First-principles data

η-manganese(II) nitride, (001) surface plane by RPBE -> ΔE_H (RPBE) 0.41 eV
HfPdAu2 in Pmmn, no. 59 by r²SCAN -> average volume per atom 17.2 Å³/atom
Co36O37 in Cm, no. 8 by r2SCAN+U -> average volume per atom 12.0 Å³/atom
YMnIr in Imma, no. 74, (103) surface plane by r²SCAN -> electron work function 3.60 eV
Ba8AgGa2 in C2/m by r2SCAN+rVV10 -> mass per unit volume 4.73 g/cc, E_hull (compound itself excluded from the hull) 7 meV/atom, energy of cohesion 2.68 eV/atom, Fermi-level density of states 0.57 per eV per atom
scheelite zirconium germanate by r²SCAN -> depth of the electron polaron state below the conduction band minimum 1.51 eV, electron self-trapping energy 0.26 eV, energy level below the CBM of an electron self-trapped on Zr 0.00 eV
AuZn3 in P63/mmc, (10-13) surface by r²SCAN -> electron work function 4.40 eV
Na2MgBr4 in Cmmm, no. 65, (100) surface plane by r2SCAN+rVV10 -> specific surface energy 0.30 J/m²
Sr16YCo7Nb8O48 in Fm-3m by r2SCAN+U -> average volume per atom 12.1 Å³/atom
K7AgCa8Bi8Cl48 in P-3, no. 147 by HSEsol -> computed Eg 4.74 eV
MnNi7 in Fm-3m, no. 225 by r2SCAN+rVV10 -> shear modulus G 108 GPa, Young's modulus 277 GPa
Ba2SrMoO6 in P21/c by HSE -> computed Eg 3.61 eV
trizinc diantimonide in P42/nmc, no. 137 by r2SCAN+rVV10 -> average volume per atom 24.2 Å³/atom
Mg3TeSe2 in Cmc21 by derived from HSE06, and from the study of doping limits (r2SCAN+rVV10, against HSE06's band edges) -> energy difference between the n-type and p-type doping limits 3.38 eV
Cu2HfIn in Fm-3m by r²SCAN -> net magnetization 0.00 μ_B/atom
MnGa2 in P4/mmm, no. 123, (111) surface plane by r²SCAN -> electron work function 4.49 eV